Calculated properties

the aqueous conversion of [Hf(H2P2O7)(OH)2(H2O)4] (pentagonal bipyramidal, singlet, ligand bound by 1 phosphoryl O, protonated at phosphoryl O ×2) to [Hf(HP2O7)(OH)(H2O)3] (pentagonal bipyramidal, singlet, ligand bound by 3 phosphoryl O, protonated at phosphoryl O) (balanced by liquid water; ligand, in any protonation state: pyrophosphate) was studied in ωB97M-V/SMD//B3LYP-D4 with 12 explicit outer waters and a learned potential's vibrations (remark: not checked against measurements; unsure by about 10 kJ/mol), where its ΔG⦵ at 25 °C equals 12.0 kJ/mol. Within PBE0-D3(BJ)/SMD//B3LYP-D4 with no outer waters, the aqueous conversion of [Zr(C2H5O2)(OH)(H2O)5]²⁺ (distorted capped octahedral, singlet, ligand bound by 1 alcohol O, protonated at alcohol O) to [Zr(C2H6O2)(OH)2(H2O)4]²⁺ (pentagonal bipyramidal, singlet, ligand bound by 1 alcohol OH, protonated at alcohol O and coordinated alcohol O) (balanced by liquid water; ligand, in any protonation state: ethylene glycol) (remark: not checked against measurements) is found to have a ΔG⦵ at 25 °C of 13.3 kJ/mol. the aqueous conversion of [Ce(H3SiO4)2(H2O)6]⁺ (square antiprismatic, doublet, ligand bound by 2 O, protonated at O ×6) to [Ce(H3SiO4)2(H2O)5]⁺ (capped trigonal prismatic, doublet, ligand bound by 2 O, protonated at O ×6) (balanced by liquid water; ligand, in any protonation state: silicate) was studied in ωB97M-V/SMD//B3LYP-D4 with 12 explicit outer waters and a learned potential's vibrations (remark: not checked against measurements; unsure by about 10 kJ/mol), where its ΔG⦵ at 25 °C equals 8.0 kJ/mol. Within ωB97M-V/SMD//B3LYP-D4 with 12 explicit outer waters and a learned potential's vibrations, the aqueous conversion of [TiO(C3H4O3)(OH)2]²⁻ (trigonal bipyramidal, singlet, ligand bound by 1 alcohol O and 1 carboxyl O) to [Ti(C3H4O3)(OH)4]²⁻ (octahedral, singlet, ligand bound by 1 alcohol O and 1 carboxyl O) (balanced by liquid water; ligand, in any protonation state: L-lactate) (remark: not checked against measurements; unsure by about 10 kJ/mol) is found to have a ΔG⦵ at 25 °C of 10.0 kJ/mol. Within r²SCAN-D4/SMD//B3LYP-D4 with no outer waters, the aqueous conversion of [Sc(C3H3O4)(H2O)5]²⁺ (pentagonal bipyramidal, singlet, ligand bound by 2 carboxyl O, protonated at carboxyl O) to [Sc(C3H3O4)(H2O)4]²⁺ (octahedral, singlet, ligand bound by 2 carboxyl O, protonated at carboxyl O) (balanced by liquid water; ligand, in any protonation state: malonate) (remark: not checked against measurements) is found to have a ΔG⦵ at 25 °C of 12.0 kJ/mol. Within r²SCAN-D4/SMD//B3LYP-D4 with no outer waters, the aqueous conversion of [WO(C6H4O2)2(OH)]⁻ (distorted octahedral, singlet, ligand bound by 4 phenolic O) to [WO2(C6H4O2)(C6H6O2)(OH)]⁻ (octahedral, singlet, ligand bound by 2 phenolic O and 1 phenolic OH, protonated at coordinated phenolic O and phenolic O) (balanced by liquid water; ligand, in any protonation state: catecholate) (remark: not checked against measurements) is found to have a ΔG⦵ at 25 °C of 32.1 kJ/mol. the aqueous conversion of [Sn(C2H3O2)(OH)4(H2O)]⁻ (octahedral, singlet, ligand bound by 1 carboxyl O) to [Sn(C2H3O2)(OH)4]⁻ (octahedral, singlet, ligand bound by 2 carboxyl O) (balanced by liquid water; ligand, in any protonation state: acetate) was studied in r²SCAN-D4/SMD//B3LYP-D4 with no outer waters (remark: not checked against measurements), where its ΔG⦵ at 25 °C equals -7.0 kJ/mol. Within r²SCAN-D4/SMD//B3LYP-D4 with no outer waters, the aqueous conversion of [Sc(H3SiO4)2(H2O)4]⁺ (octahedral, singlet, ligand bound by 2 O, protonated at O ×6) to [Sc(H3SiO4)2(H2O)5]⁺ (pentagonal bipyramidal, singlet, ligand bound by 2 O, protonated at O ×6) (balanced by liquid water; ligand, in any protonation state: silicate) (remark: not checked against measurements) is found to have a ΔG⦵ at 25 °C of 14.1 kJ/mol. the aqueous conversion of [Ce(C6H5O7)(OH)(H2O)4] (square antiprismatic, singlet, ligand bound by 1 alcohol O and 2 carboxyl O, protonated at carboxyl O) to [Ce(C6H5O7)(OH)(H2O)2] (octahedral, singlet, ligand bound by 1 alcohol O and 2 carboxyl O, protonated at carboxyl O) (balanced by liquid water; ligand, in any protonation state: citrate) was studied in r²SCAN-D4/SMD//B3LYP-D4 with no outer waters (remark: not checked against measurements), where its ΔG⦵ at 25 °C equals 14.4 kJ/mol. the aqueous conversion of [V(C3H2O4)(H2O)4]⁺ (octahedral, triplet, ligand bound by 2 carboxyl O) to [V(C3H3O4)(OH)(H2O)3]⁺ (octahedral, triplet, ligand bound by 2 carboxyl O, protonated at carboxyl O) (balanced by liquid water; ligand, in any protonation state: malonate) was studied in ωB97M-V/SMD//B3LYP-D4 with no outer waters (remark: not checked against measurements), where its ΔG⦵ at 25 °C equals 17.1 kJ/mol. the aqueous conversion of [Ce(C6H5O3)(H2O)6]²⁺ (dodecahedral, doublet, ligand bound by 1 carbonyl O and 1 phenolic O) to [Ce(C6H5O3)(H2O)7]²⁺ (dodecahedral, doublet, ligand bound by 1 phenolic O) (balanced by liquid water; ligand, in any protonation state: maltolate) was studied in PBE0-D3(BJ)/SMD//B3LYP-D4 with no outer waters (remark: not checked against measurements), where its ΔG⦵ at 25 °C equals 19.8 kJ/mol. the aqueous conversion of [WO3(C6H5O)(OH)]²⁻ (trigonal bipyramidal, singlet, ligand bound by 1 phenolic O) to [WO2(C6H5O)(OH)3]²⁻ (octahedral, singlet, ligand bound by 1 phenolic O) (balanced by liquid water; ligand, in any protonation state: phenolate) was studied in ωB97M-V/SMD//B3LYP-D4 with 12 explicit outer waters and a learned potential's vibrations (remark: not checked against measurements; unsure by about 10 kJ/mol), where its ΔG⦵ at 25 °C equals 4.0 kJ/mol.